[r²SCAN+rVV10] CsTl2LaI6 [#146]: nearest neighbours (La–I) = 3.17 Å, nearest neighbours (Tl–I) = 3.40 Å, nearest neighbours (Cs–I) = 3.73 Å
[r²SCAN] Sc3Zn2Sn [#65]: interband ε2 (3 eV) = 14, interband ε2 (5 eV) = 7.8